LAK ΔSCF on r²SCAN geometries predicts that an O atom (neighbours Ga at 1.80 Å (which has 4 O), Zn at 1.91 Å (4 O), In at 2.21 Å (5 O); 3.5 Å from the defect) at an O vacancy holding one H (charge -1; as H on metal; the missing O was bonded to 2 In and 1 Ga; nearest metals Ga at 1.5 Å, In at 1.8 Å, In at 2.3 Å, Zn at 3.1 Å and Zn at 3.2 Å) in amorphous InGaZnO4 (cooled at 3 K/ps) (remark: not checked against measurements; a learned potential made the glass; it may ionize in a larger cell; metals trap two of the electrons, and in HSE06 such forms are almost never as stable as charge +1; without the cell's charged background, about 0.2 eV higher per unit of positive charge) has an O 1s chemical shift in binding energy, referenced to the average of all O sites in the defect-free film of -0.31 eV.